## trigonal Pd₂AuSn₂ (space group P3̄m1, no. 164)
DFT (PBEsol) results
lowest zone-center optical phonon frequency (negative if imaginary): 69.12 1/cm

## Na2SeS (space group P63mc)
DFT-LDA results
ΔEf: -0.9 eV/atom

## rhombohedral GaGeSb₂ (space group R3̄m, no. 166)
HSE06 hybrid DFT results
atomic volume: 24 Å3/atom

## γ-CuTi-type TiAg, [100]–[001] shear strain: +2.4%
r2SCAN meta-GGA results
lowest zone-center optical phonon frequency (negative if imaginary): 90.17 1/cm